{"compound": "Hf2TaAlC3", "space_group": "R3m", "method": "DFT-r2SCAN", "lattice constant a [Å]": 3.190, "lattice constant c [Å]": 30.64}
{"compound": "NaIBr2 (11-20) surface", "space_group": "P63/mmc", "system": "11.5 Å thick layer", "method": "DFT (LDA)", "electron affinity [eV]": 4.8}
{"compound": "SnPtRuTi", "space_group": "Imm2", "method": "DFT-HSE06", "volume [Å³ per atom]": 16}
{"compound": "La2BiO2", "space_group": "Fmmm", "method": "DFT-r2SCAN", "density of states within about 0.4 eV of the Fermi level [states/eV per atom]": 0.153}
{"compound": "Zr5C3N2", "space_group": "C2/m", "system": "Mo_{Zr} center (site 3 of 3), 1 in every 15 substituted", "method": "mBEEF", "remark": "doubtful: it includes the strain energy of another functional's geometry", "substitution energy [eV]": 3.1}
{"compound": "Ta2Zr3HfN6", "space_group": "Cm", "system": "V_{Zr}⁰ center (site 1 of 3), 36-atom supercell, referenced to the pure elements", "method": "PET-OMAD-S (machine-learned potential)", "defect formation energy [eV]": 3.5}
{"compound": "Sn2GeSe3", "space_group": "P3m1", "system": "(11-20) surface, 8.2 Å film", "method": "HISS", "electron affinity [eV]": 3.8}
{"compound": "Nb2In5", "space_group": "P4/mbm", "method": "DFT-r2SCAN", "energy of formation [eV per atom]": -0.1}
{"compound": "Cu5Ag", "space_group": "P4/mmm", "method": "EAM (force field)", "bulk modulus [GPa]": 109}
{"compound": "rocksalt PbTe", "space_group": "Fm-3m", "method": "DFT-PBEsol", "shear modulus (Hill average) [GPa]": 27.25, "Young's modulus (Hill average) [GPa]": 67.99, "elastic constant C11 [GPa]": 125.6, "elastic constant C12 [GPa]": 4.53, "elastic constant C44 [GPa]": 14.91, "Poisson's ratio (Hill average)": 0.247, "lab value": "shear modulus 22.6 GPa, Young's modulus 58 GPa, C11 107.95 GPa (single crystal, 303.2 K), C12 7.64 GPa (altaite, 298 K), C44 13 GPa (altaite, 298 K), Poisson's ratio 0.28 (300 K, from measured sound speeds, ultrasonic pulse-echo)"}
{"compound": "B2 MnNi", "space_group": "Pm-3m", "system": "As_{Mn} center, 1 in every 16 substituted", "method": "DFT-r2SCAN", "substitution energy [eV]": 0.8}
{"compound": "AuKTe2 (100) surface", "space_group": "P4/mbm", "system": "8.0 Å thick layer", "method": "revTPSS", "remark": "doubtful: it includes the strain energy of another functional's geometry", "surface energy [J/m²]": 0.1}